Computed values

With DFT (r2SCAN), we obtain for an In atom (neighbours O at 2.08, 2.13, 2.17 and 2.20 Å; H at 1.86 Å; nearest metal In at 3.15 Å; 1.86 Å from the defect) at an O vacancy holding one H (charge +1; as H on metal; the missing O was bonded to 3 In; nearest metals In at 2.0 Å, In at 2.0 Å, In at 2.2 Å, Zn at 3.3 Å and In at 3.6 Å) in amorphous ternary oxide containing indium and zinc in a mole ratio of 5 to 1 (remark: such values missed their lab check, which had only other elements; a learned potential made the glass) a ¹¹⁵In C_Q of 151 MHz and a quadrupole asymmetry parameter η of 0.60.
Calculations on a complex of substitutional Be on the Al site and substitutional Hf on the Al site in wurtzite aluminium nitride (charge -1, spin 1/2, about C1 symmetry, nucleus: Al with 4 N at 1.87 to 1.90 Å, 3.35 Å from the atom with the most spin) with DD-PBE0 on HSE06 geometries (remark: the isotropic part lacks core polarization) yield a ²⁷Al isotropic hyperfine coupling constant of 41.5 MHz and a ²⁷Al anisotropic hyperfine constant b (A∥ = a + 2b) of 2.10 MHz.